Simulation summary

Within DFT-PBEsol, the (11-20) surface of AuGaTe2 (P3m1) (4.4 Å film) is found to have an ionization potential (IP) of 5.22 eV. AuCuSn₂ (P3̄m1) was studied in DFT-PBEsol, where its DOS near E_F (about ±0.2 eV) equals 0.325 states/eV per atom, its mean magnitude of the group velocity on the Fermi surface equals 11.49 10⁵ m/s, its isotropic shear modulus μ (Hill approximation) equals 32.18 GPa, its aggregate Young's modulus Y (VRH) equals 86.50 GPa, its elastic stiffness coefficient c11 equals 122.2 GPa and its elastic stiffness coefficient c12 equals 82.15 GPa. In the lab, SiC (phase not stated) shows a work function of 3.5 eV (thermionic emission). The (10-10) surface of SiC (P63/mmc) (9.9 Å film) was studied in DFT-PBEsol, where its work function equals 6.05 eV. Within rev-vdW-DF2, a two-dimensional (2D) nanosheet of Mo₄SSe₇ (Cm) (1 layer) is found to have a calculated band gap E_g of 1.51 eV. Within DFT-PBEsol, a VMoN₂(112̄0) slab (P6̄m2) (5.7 Å film) is found to have a DOS near E_F (about ±0.2 eV) of 0.603 states/eV per atom. CoAgCu₂ (P4/mmm) was studied in EAM (force field), where its bulk modulus B_0 equals 118 GPa. A neutral mercury vacancy defect (next to 1 Se and 3 Te) in Hg₃ZnSe₂Te₂ (P1) (32-atom cell, from the pure elements) was studied in LAK (remark: doubtful: it includes the strain energy of another functional's geometry), where its defect formation enthalpy ΔH_f equals 0.72 eV. a TiMoN(1 1 0) slab (I4₁md) (7.4 Å film) was studied in DFT-PBEsol, where its DOS near E_F (about ±0.2 eV) equals 0.836 states/eV per atom. Within BLYP+D3, a GeSiC₂(112̄0) slab (R3m) (4.7 Å film, hydrogen-capped) is found to have a calculated minimum direct band gap of 3.279 eV. Within DFT-r2SCAN, a neutral thorium vacancy defect in Th2Zn17-type Th₂Co₁₇ (38-atom cell, Co-rich) is found to have a defect formation enthalpy ΔH_f of 3.53 eV. a ScVB₂(1 0 0) slab (Pmn2₁) (6.1 Å film) was studied in DFT-PBEsol, where its DOS near E_F (about ±0.2 eV) equals 0.501 states/eV per atom. The (100) surface of matlockite-type SrFBr (P4/nmm) (6.3 Å film) was studied in DFT-PBEsol, where its electron affinity χ equals 1.64 eV. NbTi₃C₄ (Pmmm) was studied in RPBE (remark: doubtful: it includes the strain energy of another functional's geometry), where its ΔE_f equals -0.82 eV per atom. Within rev-vdW-DF2, a two-dimensional (2D) nanosheet of Sn₂SSe (Amm2) (1 layer) is found to have an energy of cleavage of 0.49 J m-2. Within DFT-PBEsol, a Ru₃Ga(1 0 0) slab (I4/mmm) (5.6 Å film) is found to have a surface energy γ of 2.76 J m-2. Within rev-vdW-DF2, a HfZr₂N₃(0 0 1) slab (I4/mmm) (13.7 Å film) is found to have a work function of 2.33 eV.